According to r²SCAN, Hf3TiZn2 (P4/mmm) has a quadrupole coupling size (Zn) of 3.19 MHz and a highest NQR line (Zn) of 0.958 MHz.
At the r²SCAN level, ZrTi2Ni3PdAs4 (Pm) shows an electrons per atom (filled shells, Pd 4d) of 9.2, a band centre from the Fermi level (filled shells, Pd 4d) of -3.84 eV, an electrons per atom (filled shells, As 4s) of 1.6, a band centre from the Fermi level (filled shells, As 4s) of -12.21 eV, an electrons per atom (filled shells, As 4p) of 3.8 and a band centre from the Fermi level (filled shells, As 4p) of -4.36 eV.
According to r²SCAN, Ti7MoN8 (Fm-3m) has a states at the Fermi level per eV per atom of its element (Ti 3d) of 0.62, a states at the Fermi level per eV per atom of its element (Mo 4d) of 1.03 and a states at the Fermi level per eV per atom of its element (N 2p) of 0.12.
According to r²SCAN, Ca2Mg3Au2Ga (Cm) has an absorption of a small sphere in water (400 to 700 nm) of 19 μm²/μm³ and an absorption of a small sphere in water (700 to 1350 nm) of 5.2 μm²/μm³.
At the r²SCAN level, CuAg4Ga4 (I4/mmm) shows an interband ε2 (0.5 eV) of 80, an interband ε2 (0.75 eV) of 64, an interband ε2 (1 eV) of 57, an interband ε2 (1.25 eV) of 54, an interband ε2 (1.5 eV) of 38 and an interband ε2 (2 eV) of 20.
According to r²SCAN, δ-ZrH2 has a states at the Fermi level of 0.52 per eV per atom.
According to r²SCAN, Y2NiIr3Si4 (P-4m2) has a magnetic moment of 0.05 μB per atom.
At the r2SCAN shifted to the HSE06 gap level, Pr2WN4 (Fddd) shows a refractive index at long wavelengths of 2.55, an electronic permittivity of 6.49, a refractive index at 589 nm of 2.71, a birefringence at long wavelengths of 0.110, a birefringence at 589 nm of 0.121 and an onset of direct absorption at 1 per μm of 2.55 eV.
At the r²SCAN level, Ca10V6O25 (P-6) shows an electrons per atom (filled shells, V 3d) of 3.0, a band centre from the valence band top (filled shells, V 3d) of -4.24 eV, an electrons per atom (filled shells, O 2p) of 5.0 and a band centre from the valence band top (filled shells, O 2p) of -3.06 eV.
At the r²SCAN level, Ti3CuAl2C (Fd-3m) shows a mean Bader charge (Ti) of 1.34 e, a mean Bader charge (Cu) of -2.77 e, a mean Bader charge (Al) of 0.48 e and a mean Bader charge (C) of -2.20 e.
At the r2SCAN+rVV10 level, Bi3MnSe6 (P21/m) shows a sizes of spin moments (with spin-orbit coupling, Mn) of 3.90 μB and a net spin moment (with spin-orbit coupling) of 3.97 μB per formula unit.
At the r²SCAN level, Li2YInS4 (P2/m) shows a nearest neighbours (In–S) of 2.65 Å, a nearest neighbours (Li–S) of 2.65 Å and a nearest neighbours (Y–S) of 2.71 Å.
According to r2SCAN+rVV10, C28H18N6O10Zn2 (P-1) has an electrons per atom (filled shells, Zn 3d) of 9.9, a band centre from the valence band top (filled shells, Zn 3d) of -4.97 eV, an electrons per atom (filled shells, C 2p) of 2.6, a band centre from the valence band top (filled shells, C 2p) of -5.30 eV, an electrons per atom (filled shells, O 2p) of 4.7 and a band centre from the valence band top (filled shells, O 2p) of -3.82 eV.
At the r2SCAN+rVV10 shifted to the HSE06 gap level, C10H14Cl6N4Sn (P-1) shows a refractive index at long wavelengths of 1.79, an electronic permittivity of 3.20, a refractive index at 589 nm of 1.84, a birefringence at long wavelengths of 0.296, a birefringence at 589 nm of 0.339 and a Abbe number of 23.
According to r2SCAN+U, Ac2NpO5 (C2/c) has a formation energy of -3.67 eV per atom.
At the r2SCAN with spin–orbit coupling level, GaBrCl (C2/m) shows a valence spin splitting of 0.00 meV, a valence spin splitting coefficient α of 0.00 eV Å, a conduction spin splitting of 0.00 meV and a conduction spin splitting coefficient α of 0.00 eV Å.
According to r²SCAN, AmSi2O2N2 (P1) has a formation energy of -2.18 eV per atom.
According to r²SCAN, La2MgRh2 (P4/mbm) has a reflectance (450 nm) of 56 %, a reflectance (550 nm) of 57 %, a reflectance (633 nm) of 56 % and a reflectance (650 nm) of 57 %.
According to r²SCAN, Ca3Ag8Zn3 (Immm) has a mean Bader charge (Ca) of 1.43 e, a mean Bader charge (Ag) of -0.54 e and a mean Bader charge (Zn) of 0.01 e.
According to r²SCAN, HfTi2NiPd3As4 (Pm) has an elastic constant (C46) of -1.5 GPa.
At the r²SCAN level, Cs2Pb(CO3)2 (R-3m) shows an electrons per atom (filled shells, Cs 5p) of 5.9, a band centre from the valence band top (filled shells, Cs 5p) of -6.85 eV, an electrons per atom (filled shells, Pb 6s) of 1.9, a band centre from the valence band top (filled shells, Pb 6s) of -5.53 eV, an electrons per atom (filled shells, Pb 6p) of 0.8 and a band centre from the valence band top (filled shells, Pb 6p) of -5.01 eV.
At the r2SCAN+rVV10 level, LaTe2 (Pma2) shows a states at the Fermi level of 0.093 per eV per atom.
At the r²SCAN level, BaAg5Al2 (Immm) shows a width of hyperbolic range of 0.00 eV and a mean interband ε2 from 800 to 2500 nm of 41.
At the r2SCAN+rVV10 level, K3Mg2USe6 (C2/m) shows a volume of 26.7 Å³ per atom.
At the r²SCAN level, SrMnGe3 (P63/mmc) shows an interband ε2 (3 eV) of 18 and an interband ε2 (5 eV) of 6.7.
According to r2SCAN+rVV10 shifted to the HSE06 gap, CsBiSiS4 (P21/c) has a refractive index at long wavelengths of 2.40, an electronic permittivity of 5.77, a refractive index at 589 nm of 2.56, a birefringence at long wavelengths of 0.120, a birefringence at 589 nm of 0.161 and a Abbe number of 11.
According to r²SCAN, CoRuSb6 (C2/m) has an electrons per atom (filled shells, Co 3d) of 8.1, a band centre from the Fermi level (filled shells, Co 3d) of -1.33 eV, an electrons per atom (filled shells, Ru 4d) of 7.7, a band centre from the Fermi level (filled shells, Ru 4d) of -1.80 eV, an electrons per atom (filled shells, Sb 5s) of 1.7 and a band centre from the Fermi level (filled shells, Sb 5s) of -8.96 eV.
At the r²SCAN level, Sr4RhAg3 (Pmm2) shows a resistivity times mean free path along worst axis of 39.2 ×10⁻¹⁶ Ω m².
According to r²SCAN, BaSmCuS3 (Cmcm) has a quadrupole coupling size (Cu) of 7.92 MHz and a highest NQR line (Cu) of 4.14 MHz.
At the r2SCAN+rVV10 shifted to the HSE06 gap level, TlDyS2 (R-3m) shows a refractive index at 589 nm (across c) of 2.73 and a refractive index at 589 nm (along c) of 2.83.
At the r2SCAN+rVV10 level, Bi3Sb2 (Cm) shows a mean Bader charge (Bi) of 0.16 e and a mean Bader charge (Sb) of -0.23 e.
At the r²SCAN level, LaPd6Cu6 (Immm) shows an interband ε2 (3 eV) of 15 and an interband ε2 (5 eV) of 5.7.